First-principles data

Q: What does scalar-relativistic r²SCAN give for a free pair of neutral germanium and cesium atoms (lowest state identified, spin-unrestricted SCF)?
A: The ⟨S²⟩ at 1.3 Å is 0.76, the ⟨S²⟩ at 1.4 Å is 0.76, the ⟨S²⟩ at 1.5 Å is 0.76, the ⟨S²⟩ at 1.6 Å is 0.76, the ⟨S²⟩ at 1.8 Å is 0.76 and the ⟨S²⟩ at 2 Å is 0.76.

Task: estimate the scalar-relativistic r²SCAN result for a free pair of neutral titanium and zinc atoms (lowest state identified, spin-unrestricted SCF).
Answer: ⟨S²⟩ at 0.2 Å 2.01, ⟨S²⟩ at 0.25 Å 6.01, ⟨S²⟩ at 0.3 Å 6.01, ⟨S²⟩ at 0.35 Å 2.02, ⟨S²⟩ at 0.4 Å 2.01 and ⟨S²⟩ at 0.45 Å 0.00

Q: What does scalar-relativistic r²SCAN give for an isolated pair of neutral Fe and Br atoms (lowest electronic state found, spin-unrestricted)?
A: The ⟨S²⟩ at 1.2 Å is 3.76, the ⟨S²⟩ at 1.3 Å is 3.76, the ⟨S²⟩ at 1.4 Å is 3.76, the ⟨S²⟩ at 1.5 Å is 3.76, the ⟨S²⟩ at 1.6 Å is 3.76 and the ⟨S²⟩ at 1.8 Å is 3.78.

Task: estimate the scalar-relativistic r²SCAN result for a free pair of neutral titanium and yttrium atoms (lowest state identified, spin-unrestricted SCF).
Answer: ⟨S²⟩ at 0.6 Å 0.76, ⟨S²⟩ at 0.7 Å 0.76, ⟨S²⟩ at 0.8 Å 0.76, ⟨S²⟩ at 0.9 Å 0.76, ⟨S²⟩ at 1 Å 3.76 and ⟨S²⟩ at 1.1 Å 3.76

Task: estimate the scalar-relativistic r²SCAN result for a free pair of neutral neon and silicon atoms (lowest state identified, spin-unrestricted SCF).
Answer: ⟨S²⟩ at 2.4 Å 2.01, ⟨S²⟩ at 2.6 Å 2.01 and ⟨S²⟩ at 2.8 Å 2.01

Task: estimate the scalar-relativistic r²SCAN result for a free pair of neutral copper and niobium atoms (lowest state identified, spin-unrestricted SCF).
Answer: ⟨S²⟩ at 1.3 Å 6.03, ⟨S²⟩ at 1.4 Å 6.04, ⟨S²⟩ at 1.5 Å 6.05, ⟨S²⟩ at 1.6 Å 6.06, ⟨S²⟩ at 1.8 Å 6.02 and ⟨S²⟩ at 2 Å 6.02

Q: What does scalar-relativistic r²SCAN give for a free pair of neutral carbon and neon atoms (lowest state identified, spin-unrestricted SCF)?
A: The ⟨S²⟩ at 0.7 Å is 2.00, the ⟨S²⟩ at 0.8 Å is 2.01, the ⟨S²⟩ at 0.9 Å is 2.01, the ⟨S²⟩ at 1 Å is 2.01, the ⟨S²⟩ at 1.1 Å is 2.02 and the ⟨S²⟩ at 1.2 Å is 2.02.

Task: estimate the scalar-relativistic r²SCAN result for a free pair of neutral yttrium and barium atoms (lowest state identified, spin-unrestricted SCF).
Answer: ⟨S²⟩ at 0.8 Å 0.76, ⟨S²⟩ at 0.9 Å 3.76, ⟨S²⟩ at 1 Å 3.76, ⟨S²⟩ at 1.1 Å 3.76, ⟨S²⟩ at 1.2 Å 0.77 and ⟨S²⟩ at 1.3 Å 8.76

Task: estimate the scalar-relativistic r²SCAN result for a free pair of neutral potassium and iridium atoms (lowest state identified, spin-unrestricted SCF).
Answer: ⟨S²⟩ at 2.2 Å 2.02

Q: What does scalar-relativistic r²SCAN give for a free pair of neutral helium and selenium atoms (lowest state identified, spin-unrestricted SCF)?
A: The ⟨S²⟩ at 1.3 Å is 0.00, the ⟨S²⟩ at 1.4 Å is 0.00, the ⟨S²⟩ at 1.5 Å is 0.00, the ⟨S²⟩ at 1.6 Å is 0.00, the ⟨S²⟩ at 1.8 Å is 2.01 and the ⟨S²⟩ at 2 Å is 2.01.

Q: What does scalar-relativistic r²SCAN give for an isolated pair of neutral Mg and Lu atoms (lowest electronic state found, spin-unrestricted)?
A: The ⟨S²⟩ at 0.25 Å is 0.78, the ⟨S²⟩ at 0.3 Å is 0.75, the ⟨S²⟩ at 0.35 Å is 0.75, the ⟨S²⟩ at 0.4 Å is 0.75, the ⟨S²⟩ at 0.45 Å is 0.75 and the ⟨S²⟩ at 0.5 Å is 0.75.

Q: What does scalar-relativistic r²SCAN give for a free pair of neutral sulfur and rhenium atoms (lowest state identified, spin-unrestricted SCF)?
A: The ⟨S²⟩ at 1.2 Å is 0.75, the ⟨S²⟩ at 1.3 Å is 0.75, the ⟨S²⟩ at 1.4 Å is 0.75, the ⟨S²⟩ at 1.5 Å is 0.76, the ⟨S²⟩ at 1.6 Å is 0.76 and the ⟨S²⟩ at 1.8 Å is 3.78.